Calculated properties

Ti₄Ta₄W₃ (space group C2/m, no. 12); PET-OMat-S (machine-learned potential); V/N 17.2 Å³/atom
tetragonal Be1 Hg1 S2 (space group I-42d, tetragonal), Ag dopant on a Be site, 1 out of 8; r2SCAN-L (remark: doubtful: it includes the strain energy of another functional's geometry); energy of substitution 3.08 eV
ScNb₂Al (space group P4/mmm, no. 123), Ti(Sc) defect, 1 of 8 replaced; HSE06; energy of substitution -0.27 eV
Fe5Al8 (space group I-43m), Sb substituting for Al (12-fold site), 1 in 16; HSE06 (remark: doubtful); total spin moment per cell 19.93 μB
ZnSnPAs (space group I2₁2₁2₁, no. 24), Pb(Sn) defect, 25% Pb-doped; HSE06 (remark: doubtful); ΔV/V (per-atom volumes) 1.252 %
MgGa2SnAs4 (space group I-42m), Ge substituting for Ga, 1 in 8; r²SCAN; a 5.877 Å; unit-cell edge length c 11.74 Å; average distance from the impurity site to the 4 nearest atoms 2.527 Å; ΔV/V (per-atom volumes) 0.903 %
Ti₂MoCu (space group Fm3̄m, no. 225), (110) face, 4.3 Å thick film; HSEsol (remark: doubtful: it includes the strain energy of another functional's geometry); surface energy σ 2.29 J m⁻²
Pt3PdSe8 (space group R-3m), sheet, 1 layer; r2SCAN+D3(BJ)-ATM; cleavage energy 0.28 J m⁻²
ZrTi₄ (space group C2/m, no. 12), W(Ti) defect, 1 of 24 replaced; r²SCAN; electronic density of states near the Fermi level (within about 0.4 eV) 1.446 states/eV per atom
Sr₃Ag₃Zn₇Ga (space group P1̄, no. 2), middle impurity pair; r2SCAN+SOC (remark: doubtful: it includes the strain energy of another functional's geometry); E(pair) − E(isolated defects) 0.013 eV
Sb₄S₃Se₃ (space group Pmc2₁, no. 26); r2SCAN+D3(BJ); a 3.907 Å; lattice parameter b 11.33 Å; unit-cell edge length c 11.61 Å; volumetric mass density 5.299 g/cm3; average distance from each atom to its closest neighbor 2.583 Å; average interlayer spacing 5.803 Å
c-Zr₃N₄ (space group I4̄3d, no. 220); DD-r2SCANH; calculated largest energy gap near the Fermi level 1.537 eV; calculated gap between the highest occupied and lowest unoccupied levels 1.537 eV; vs experimental value: band gap = 1.6 eV (cubic (c-Zr3N4))
Zn3Se2Te (space group P63mc), (10-10) surface, 7.1 Å film; r²SCAN; calculated lowest direct band-gap energy E_dir 1.879 eV
Sc₂InAlN₄ (space group P4/mmm, no. 123), (110) face, 4.4 Å thick film; r²SCAN; electron affinity 3.15 eV
Sr₄Mg₃Zn₂ (space group C2/m, no. 12), (110) face, 4.3 Å thick film; r²SCAN (remark: doubtful); electronic density of states near the Fermi level (within about 0.2 eV) 0.928 states/eV per atom
Ba₂N (space group R3̄m, no. 166); PET-MAD-S 1.6 (machine-learned potential); ΔH_f -0.62 eV/atom
Ni₂Cu (space group I4₁/amd, no. 141); r2SCAN+rVV10; electronic density of states near the Fermi level (within about 0.4 eV) 0.979 states/eV per atom; spin polarization around the Fermi energy -65.98 %; largest single-site spin moment (m_max) 0.663 μB
InGa₅P₆ (space group P2, no. 3), neutral In(Ga) defect (site 1 of 3), 24-atom supercell; HSE06; calculated largest energy gap near the Fermi level 2.221 eV; calculated gap between the highest occupied and lowest unoccupied levels 2.221 eV
HfZr₂PtAu₂Al₃ (space group Amm2, no. 38); r2SCAN+SOC (remark: doubtful: it includes the strain energy of another functional's geometry); ΔH_f -0.91 eV/atom
HfZr3Se6Te2 (space group P3m1), neutral Se vacancy (site 2 of 6), 36-atom cell; optB88-vdW; electronic density of states near the Fermi level (within about 0.4 eV) 0.361 states/eV per atom
YScB4 (space group P6/mmm), Zr substituting for Y, 1 in 9; r2SCAN+rVV10; electronic density of states near the Fermi level (within about 0.4 eV) 0.280 states/eV per atom
MoCo₃Al₂ (space group P4/mmm, no. 123); EAM (force field) (remark: doubtful: it relaxed to a cell whose proportions differ from the given one's by over 8%); C44 73.93 GPa; Hill-averaged Poisson ratio 0.359; longitudinal sound velocity v_l (polycrystalline) 4.971 km/s; transverse acoustic velocity v_T in polycrystalline form 2.328 km/s; Debye temperature Θ_D from the average sound velocity 325.1 K
LaYRuPd (space group F4̄3m, no. 216), Ag(Ru) defect, 1 of 8 replaced; SevenNet-l3i5 (machine-learned potential); energy of substitution -0.30 eV
MgPb₃S₃Se (space group Cm, no. 8), (010) face, 4.1 Å thick film; r2SCAN+rVV10; electron affinity 2.73 eV
V₇Ru (space group Im3̄m, no. 229), neutral Ru(V) defect (next to 8 V), 32-atom supercell; r2SCAN-L; electronic density of states near the Fermi level (within about 0.4 eV) 1.206 states/eV per atom
Cr5Ge3C (space group P63/mcm), Mn substituting for Cr (8-fold site), 1 in 20; PBEsol+DMFT; largest lasting magnetic moment of any d shell in the paramagnetic regime 1.400 μB; max. instantaneous d moment 2.331 μB
cubic Rb₃Bi (space group Fm3̄m, no. 225), (110) face, 12.6 Å thick film; MS-PBEl; calculated lowest direct band-gap energy E_dir 0.305 eV
Na₂HgSnSe₄ (space group I4̄, no. 82), (100) face, 6.7 Å thick film; TM (remark: doubtful: it includes the strain energy of another functional's geometry); surface energy σ 0.25 J m⁻²
FeIr₅ (space group Cm, no. 8), (010) face, 5.4 Å thick film; LDA; electronic density of states near the Fermi level (within about 0.2 eV) 1.504 states/eV per atom; spin polarization around the Fermi energy 2.09 %; largest single-site spin moment (m_max) 2.915 μB
InAuAs₂ (space group C2/m, no. 12), (010) face, 7.4 Å thick film; r2SCAN+SOC (remark: doubtful: it includes the strain energy of another functional's geometry); surface energy σ 0.71 J m⁻²
TaMoWReSe₈ (space group Pmm2, no. 25); MS-B86bl (remark: doubtful: it includes the strain energy of another functional's geometry); ΔH_f -0.45 eV/atom
Ag₄TeO₄S (space group P2₁3, no. 198), Se(S) defect, 1 of 4 replaced; r²SCAN; a 8.778 Å; average distance from the impurity site to the 4 nearest atoms 1.655 Å; ΔV/V (per-atom volumes) 1.310 %